With transition-state theory on rev-vdW-DF2 with r2SCAN+rVV10's prefactor, we obtain for an isolated Ni adatom on F-passivated Si(111) with one F per top-layer Si atom (remark: the same calculation in r2SCAN+rVV10 missed its lab check on barriers; it lies within the top layers, so is no ordinary adatom; the saddle lies beneath the surface; an idealized termination) a single-path hopping rate in the most favorable direction at 25 °C of 4.9e+09 s⁻¹, a single-path hopping rate in the most favorable direction at 100 °C of 2e+10 s⁻¹, a single-path hopping rate in the most favorable direction at 250 °C of 9.6e+10 s⁻¹ and a single-path hopping rate in the most favorable direction at 400 °C of 2.3e+11 s⁻¹.
Calculations on one adsorbed Fe atom on an Cu(110) substrate with transition-state theory on PBEsol with r2SCAN+rVV10's prefactor (remark: the same calculation in r2SCAN+rVV10 missed its lab check on barriers; the adatom is metastable, as it's lower once it enters or rearranges the surface) yield a single-path hopping rate in the most favorable direction at 25 °C of 5.7e+06 s⁻¹, a single-path hopping rate in the most favorable direction at 100 °C of 8e+07 s⁻¹, a single-path hopping rate in the most favorable direction at 250 °C of 1.6e+09 s⁻¹ and a single-path hopping rate in the most favorable direction at 400 °C of 8.8e+09 s⁻¹.
Calculations on a vanadium adatom on molybdenum (110) with transition-state theory on RPBE with r2SCAN+rVV10's prefactor (remark: the same calculation in r2SCAN+rVV10 missed its lab check on barriers; functionals disagree on its spin) yield a single-path hopping rate in the most favorable direction at 25 °C of 590000 s⁻¹, a single-path hopping rate in the most favorable direction at 100 °C of 1.3e+07 s⁻¹, a single-path hopping rate in the most favorable direction at 250 °C of 4.7e+08 s⁻¹ and a single-path hopping rate in the most favorable direction at 400 °C of 3.3e+09 s⁻¹.
With transition-state theory on RPBE with r2SCAN+rVV10's prefactor, we obtain for one adsorbed Ni atom on an Os(0001) substrate (remark: the same calculation in r2SCAN+rVV10 missed its lab check on barriers) a single-path hopping rate in the most favorable direction at 25 °C of 2.4e+07 s⁻¹, a single-path hopping rate in the most favorable direction at 100 °C of 2.6e+08 s⁻¹, a single-path hopping rate in the most favorable direction at 250 °C of 4.1e+09 s⁻¹ and a single-path hopping rate in the most favorable direction at 400 °C of 1.9e+10 s⁻¹.
Calculations on an individual Mn adatom on W(110) at +3% (tensile) in-plane biaxial strain with transition-state theory on RPBE with r2SCAN+rVV10's prefactor (remark: not checked against measurements; functionals disagree on its spin) yield a single-path hopping rate in the most favorable direction at 25 °C of 4.9e+06 s⁻¹, a single-path hopping rate in the most favorable direction at 100 °C of 6.8e+07 s⁻¹, a single-path hopping rate in the most favorable direction at 250 °C of 1.4e+09 s⁻¹ and a single-path hopping rate in the most favorable direction at 400 °C of 7.2e+09 s⁻¹.
Calculations on isolated Au(ads) on biaxially strained Pt(111) (ε = −3%, compressive) with transition-state theory on r2SCAN+rVV10 (remark: not checked against measurements; the adatom is partly embedded, or the surface buckles under it; probably depends on the cell's size; the program warned about an electronic state; the prefactor is assumed, and may be tenfold off) yield a single-path hopping rate in the most favorable direction at 25 °C of 1.8e+10 s⁻¹, a single-path hopping rate in the most favorable direction at 100 °C of 7.3e+10 s⁻¹ and a single-path hopping rate in the most favorable direction at 250 °C of 3.9e+11 s⁻¹.
With transition-state theory on PBEsol with r2SCAN+rVV10's prefactor, we obtain for one adsorbed Ga atom on an Al(111) substrate (remark: the same calculation in r2SCAN+rVV10 missed its lab check on barriers; only a scale, as the barrier is under 3 kT) a single-path hopping rate in the most favorable direction at 25 °C of 3.2e+11 s⁻¹, a single-path hopping rate in the most favorable direction at 100 °C of 4.6e+11 s⁻¹, a single-path hopping rate in the most favorable direction at 250 °C of 6.9e+11 s⁻¹ and a single-path hopping rate in the most favorable direction at 400 °C of 8.8e+11 s⁻¹.
With transition-state theory on r2SCAN+rVV10 with PBEsol's prefactor, we obtain for a single Co adatom on Ir(110) (remark: this method missed its lab check on barriers; the slab's magnetism may be an artefact) a single-path hopping rate in the most favorable direction at 25 °C of 14 s⁻¹, a single-path hopping rate in the most favorable direction at 100 °C of 2500 s⁻¹, a single-path hopping rate in the most favorable direction at 250 °C of 910000 s⁻¹ and a single-path hopping rate in the most favorable direction at 400 °C of 2.4e+07 s⁻¹.